Simulation summary

With r2SCAN, we obtain for near-interfacial interstitial H in a stack of nitrided SiO2 on the polar faces of 4H-SiC (depth 1.9 Å in a-SiO2 from interface 1, Si-face 4H-SiC(0001)/nitrided SiO2, binds to 1 N in charge state +1 and to 1 Si in charge state -1) (remark: one site in one model; shallow levels aren't counted) a stable charge with the Fermi level at the VBM of 4H-SiC of 1 e and a stable charge with the Fermi level at the CBM of 4H-SiC of -1 e.

Calculations on an O atom (neighbours In at 2.08 Å (which has 5 O), In at 2.20 Å (5 O), In at 2.26 Å (6 O), Zn at 2.43 Å (5 O); 2.67 Å from the defect) at interstitial H (charge -1; as H on metal; nearest metals In at 1.8 Å, Zn at 1.9 Å, Ga at 2.7 Å, In at 2.9 Å and In at 3.3 Å) in amorphous In-Ga-Zn-O (In:Ga:Zn = 3:1:1) with HSE06 ΔSCF on r2SCAN geometries (remark: not checked against measurements; a learned potential made the glass; usually not the lowest form at this charge; without the cell's charged background, about 0.2 eV higher per unit of positive charge) yield a core-level O 1s binding-energy shift (relative to its element's mean in the defect-free film) of -0.72 eV.

With r2SCAN, we obtain for a Ga atom (bonded to 5 O; to 4 O without the defect; 2.53 Å from the defect) at interstitial H (charge -1; as a hydroxyl; nearest metals Zn at 2.4 Å, Ga at 2.5 Å, Zn at 2.6 Å, In at 2.8 Å and In at 3.0 Å) in amorphous In-Ga-Zn-O (In:Ga:Zn = 5:1:6) (remark: not checked against measurements; a learned potential made the glass; it may ionize in a larger cell; metals trap two of the electrons, and in HSE06 such forms are almost never as stable as charge +1; without the cell's charged background, about 0.2 eV higher per unit of positive charge; with the core hole its sign may differ) an initial-state Ga 1s binding-energy shift (relative to its element's mean in the defect-free film) of -0.05 eV and an initial-state Ga 1s binding-energy shift (relative to the same atom without the defect) of -0.25 eV.

Calculations on a Si dangling bond with three C neighbors and an added H atom near the 4H-SiC(0001)/Al2O3 interface (Si-face (0001) 4H-SiC under study at interface 1 with Al2O3, defect depth 0.9 Å in the 4H-SiC) with HISS (remark: one site in one model; a lower structure may be missing; the same calculation in HSE06 missed its lab check) yield a passivation reaction energy (negative if exothermic) exchanging atoms with H2 molecules (Fermi level at mid-gap of 4H-SiC) of -1.44 eV.